Calculated properties

r2SCAN run on Pb₇Se₆Te in R3m (remark: without LO-TO splitting) finished: ω_max(Γ) = 174 cm⁻¹